Computed values

| Formula | Symmetry | Case | Theory | Remark | Result |
|---|---|---|---|---|---|
| the reaction SiH2Cl2* → SiH2Cl* + Cl* on Ni/Si-terminated NiSi(111) precovered with 1.9 (EtCp) per nm² | - | 1.54 nm² cell | r²SCAN+rVV10//rev-vdW-DF2 | not checked against measurements; an adsorbed state may be short-lived | ΔEr (each adsorbed species calculated separately) -1.57 eV |
| adsorbed NH3 → adsorbed NH2 + adsorbed H on Ru(10-15) bearing 2.4 Me-amd ligands per nm² | - | 1.69 nm² cell, Me-amd: N,N'-dimethylacetamidinate | r²SCAN+rVV10//rev-vdW-DF2 | the same calculation in rev-vdW-DF2 missed its lab check on clean surfaces' barriers; the clean surface's cell may differ in width | change in transition-state energy from the clean surface, with both energies relative to the gas 0.75 eV |
| amorphous oxide with a metal composition of In:Ga:Zn = 1:1:4 | - | Zn atom (bonded to 4 O; 3.32 Å from the defect) at an O vacancy holding one H (charge -1; as H on metal; the missing O was bonded to 1 In and 2 Zn; nearest metals Zn at 1.6 Å, Zn at 1.8 Å, In at 1.8 Å, In at 2.8 Å and Zn at 2.8 Å) | HSE06 on r²SCAN geometries | such values missed their lab check; a learned potential made the glass; metals trap two of the electrons, and in HSE06 such forms are almost never as stable as charge +1 | ⁶⁷Zn quadrupole coupling C_Q (eQV_zz/h) 12.7 MHz |
| polar orthorhombic Pca21 phase of ZrO2 in which aluminum replaces 6.25% of the cations, filling consecutive cation planes normal to c one at a time, and 1.56% of the oxygen atoms are removed for charge balance | - | stress-free, Zr30Al2O63 cell, uniform polarization reversal with oxygen crossing the cation planes, through Pbcm | GGA-PBEsol | not checked against measurements | polarization switching barrier 108.3 meV per formula unit; ΔE between final and initial polarization states, E_final − E_initial, with dopants kept on their original sites -0.1 meV per formula unit; spontaneous polarization Ps (half the switched charge along c) 69.1 μC/cm2 |
| hexagonal AlTi2N | P6_3/mmc, no. 194 | vacancy-assisted vanadium migration, on Al's site, paired with a vacancy of Al | optB86b-vdW on r²SCAN geometries | the same calculation in r2SCAN missed its lab check; an upper bound | diffusion activation energy at constant vacancy concentration 0.89 eV |
| bare Mo(110) | - | ordered monolayer of the thiol C11H25NS (R-SH → RS* + ½ H2, R = 11-aminoundecyl), 4.09 molecules per nm², 2 per cell | rev-vdW-DF2 | this kind of calculation missed its lab check; such tilts were far too large | mean θ_tilt (tail axis to surface normal) 44 deg |
| B segregated at the Σ9 (221)[1-10] symmetric tilt grain boundary in bcc W | - | one solute atom per 0.90 nm² | r²SCAN | only its sign was checked against measurements | Rice-Wang embrittlement energy per solute atom, signed negative for embrittlers and positive for cohesion enhancers, solute at its lowest-energy site on either fracture surface 0.61 eV; change in work of separation per unit area (solute at its most stable site on either fracture surface) 0.11 J/m² |
| Al(C2H5)2* + NiCl2* -> Al(C2H5)2Cl* + NiCl* on Al-terminated NiAl (100) | - | - | harmonic transition-state theory on r²SCAN+rVV10//rev-vdW-DF2 | the same calculation in rev-vdW-DF2 missed its lab check on barriers | log10(kf/s⁻¹) at 200 °C, per site at unit coverages 4.8; log10(kf/s⁻¹) at 300 °C, per site at unit coverages 6.1; log10(kf/s⁻¹) at 400 °C, per site at unit coverages 7.0; log10 of the reverse rate constant in s⁻¹ at 300 °C, per site at unit coverages 8.1 |
| gas-phase reaction Fe(CO)4(thf) → Fe(CO)3(thf) + CO | - | thf: tetrahydrofuran | a collision-limit estimate on CCSD(T)//PBE0-D3(BJ) | not checked against measurements; a ground state's spin is unsure; a large T1 diagnostic; the program warned about an electronic state | log10(k∞,max/s⁻¹) at 200 °C 6.3; log10(k∞,max/s⁻¹) at 300 °C 8.7; log10(k∞,max/s⁻¹) at 400 °C 10.3 |
| CdTe | - | vacancy–sodium defect pair (Va_Cd–Na_Cd), in its lowest form at each charge | HSE06 | the pair may not be bound; not checked against measurements | algebraically smallest eigenvalue of Pij, the elastic dipole tensor, in the -3 charge state with EF at the valence-band edge (positive if the crystal expands) -4.8 eV; elastic dipole P_mid (intermediate eigenvalue, positive for outward expansion of the crystal), charge -3, EF = VBM -4.5 eV; elastic dipole tensor, max. principal value (q = -3, EF at VBM, > 0 for expansion) -4.2 eV |
| amorphous In-Ga-Zn oxide (In:Ga:Zn = 1:2:1) | - | O atom (bonded to 2 In, 1 Ga and 1 Zn; to 1 In, 1 Ga and 1 Zn without the defect; 3.95 Å from the defect) at an O vacancy (charge +2; the missing O was bonded to 1 In, 1 Ga and 1 Zn; nearest metals Ga at 1.9 Å, Zn at 2.1 Å, In at 3.0 Å, In at 3.1 Å and In at 3.4 Å) | HSE06 on r²SCAN geometries | such values missed their lab check; a learned potential made the glass; the structure isn't a minimum in HSE06; includes a lasting rearrangement of the glass | C_Q(¹⁷O) 3.63 MHz |
| a 6-atom Fe cluster on a free monolayer of MoS2, with one top S in 16 missing | - | lowest form found, unreacted with the surface | rev-vdW-DF2 | the same calculation in r2SCAN+rVV10 missed its lab check | E/atom above the bulk metal 1.45 eV; cluster binding energy per atom with respect to atoms in vacuum (> 0 if bound) 3.58 eV |
| hydroxylated wurtzite ZnO(10-10), with 3.0 terminal OH, 3.0 bridging OH and 3.0 H2O per nm² | - | surface O atom (bonded to 3 Zn, and to Mg of the adsorbate; 1.4 Å below the adsorbate-free surface's top heavy atom) beside the adsorbed product of the step O-H* + MgCp2 → O-Mg(C5H5)* + CpH, coverage 0.75 per nm² | r²SCAN on r²SCAN+rVV10 geometries | the product may have lower forms | Bader charge on O in the ground state -1.33 e; net Bader charge of the core-ionized oxygen atom, core-hole charge included -0.83 e |
| amorphous oxide with a metal composition of In:Ga:Zn = 3:2:1 | - | O atom (bonded to 2 In and 1 Ga; 3.17 Å from the defect) at interstitial H (charge +1; as a hydroxyl; nearest metals Ga at 2.2 Å, Ga at 2.4 Å, Zn at 2.5 Å, In at 3.0 Å and In at 3.0 Å) | r²SCAN | such values missed their lab check; a learned potential made the glass | C_Q(¹⁷O) 3.82 MHz; asymmetry parameter η of the electric field gradient tensor 0.37 |
| an adatom of Cl on free-standing monolayer GeSe (puckered) | - | - | rev-vdW-DF2 | such values missed their lab check | (1+/1-) defect level above the top of the valence band 0.00 eV; (1+/1-) defect level below the bottom of the conduction band 1.19 eV; defect level ε(+1/-1) with respect to the vacuum level -4.71 eV |
| OH-terminated m-ZrO2(-111) (4.5 bridging OH nm⁻²) | - | C atom (bonded to 3 H and Si; one of 3 alike) of intact adsorbed SiMe3(OMe), coverage 0.75 per nm² | PBEsol ΔSCF on r²SCAN+rVV10 geometries | not checked against measurements; a bond of the surface opens | C 1s XPS binding-energy shift relative to C bonded to 3 H and Si in gas-phase trimethylmethoxysilane -0.29 eV |
| Cl transfer from adsorbed SiH2Cl2 to the surface, leaving adsorbed SiH2Cl, on Si-terminated C54-TiSi2(111) already bearing 10.3 CH3 per square nanometer | - | 1.36 nm² cell | harmonic transition-state theory on optB88-vdW//rev-vdW-DF2 | the same calculation in rev-vdW-DF2 missed its lab check on clean surfaces' barriers; the surface itself rearranges; the layer rearranges into a higher form than its reference, and a lower one may exist; an adsorbed state may be short-lived; the layer has a lower arrangement that the search missed; the layer rearranges into a lower form than its reference; may include a further rebuilding of the surface; the barrier may be too low, as DFT didn't follow the whole path; may be too fast, as any rise to the separated fragments isn't counted | log10 of the reverse rate constant in s⁻¹ at 300 °C, per site at unit coverages 3.2 |
| amorphous organosilicate dielectric (SiCOH) with a CH2 bridge fraction of 0.25 (model composition Si32C16O48H32) | - | reaction Si-O + H2S → Si-SH + H-O of one molecule with one Si-O bond, at one 1.63 Å bond picked for a low transition state, with the attacked Si bonded to 3 O and 1 C, and the leaving O to 2 Si at an angle of 138° to the bond | rev-vdW-DF2 on r²SCAN+rVV10 geometries | barely checked against measurements; the glass is a bond-switching model; probably about 0.2 eV too low, to judge by coupled cluster on molecules | ΔE‡ (relative to the separated gas molecule and glass) 1.44 eV; barrier to reaction from the molecule's energetically most favourable state beside the bond 1.89 eV |
| monoclinic HfO2 | P21/c | N on O's site next to interstitial Li, charge 0, on the O site with 4 Hf at 2.14 to 2.25 Å, atom: N with 1 Li at 2.09 Å, 4 Hf at 2.14 to 2.22 Å and 3 O at 2.61 to 2.68 Å, part of the defect | HSE06 ΔSCF on r²SCAN geometries | such values missed their lab check | N 1s binding energy minus that of nitrogen substituting for oxygen in charge state -1 0.39 eV |
| amorphous ternary oxide containing indium and zinc in a mole ratio of 1 to 1 | - | In atom (bonded to 5 O and 1 H; to 5 O without the defect; 1.92 Å from the defect) at an O vacancy with one H 4.1 Å away (charge -1; as H on metal; the missing O was bonded to 2 In and 2 Zn; the metals nearest to the vacant site are Zn at 1.6 Å, In at 1.8 Å, In at 2.5 Å, In at 3.1 Å and Zn at 3.3 Å) | HSE06 on r²SCAN geometries | such values missed their lab check, which had only other elements; a learned potential made the glass; metals trap two of the electrons, and in HSE06 such forms are almost never as stable as charge +1 | ¹¹⁵In nuclear quadrupole coupling constant (C_Q) -204 MHz |
| a single Pb adatom on Si(111), with one H on each top Si atom | - | - | r²SCAN+rVV10 | this method missed its lab check on barriers; the search for paths was incomplete; it has partly or wholly broken a bond of the surface; assumes that the spin changes freely along the path | ΔE_hop, easy direction 0.622 eV |
| amorphous ternary oxide containing gallium and zinc in a mole ratio of 5 to 1 | - | Ga atom (neighbours O at 1.83, 1.84, 1.85 and 1.88 Å; nearest metal Ga at 2.96 Å; 2.44 Å from the defect) at interstitial H (charge +1; as a hydroxyl; nearest metals Ga at 2.4 Å, Ga at 2.4 Å, Ga at 2.8 Å, Zn at 2.9 Å and Ga at 3.0 Å) | r²SCAN ΔSCF | not checked against measurements; a learned potential made the glass; without the cell's charged background, about 0.2 eV higher per unit of positive charge | Ga 2p core-level shift (CLS) from the mean Ga binding energy in the pristine film 0.56 eV |
| wurtzite AlN | P63mc | B on Al's site next to Mg on Al's site, charge +1, spin 1, about Cs symmetry, nucleus: Al with 4 N at 1.87 to 1.91 Å, 6.03 Å from the atom with the most spin | PBEsol on HSE06 geometries | - | quadrupole coupling constant CQ(²⁷Al) 4.32 MHz; Voronoi spin population of the atom 0.003 electrons |
| alpha-Al2O3 | - | silicon–carbon defect pair (Si_Al–C_O), charge 0, spin 1/2, about C1 symmetry, nucleus: C with 1 Si at 1.80 Å and 3 Al at 1.92 to 2.04 Å, part of the defect and with the most spin | r²SCAN on HSE06 geometries | - | Voronoi spin population of the atom 0.740 electrons |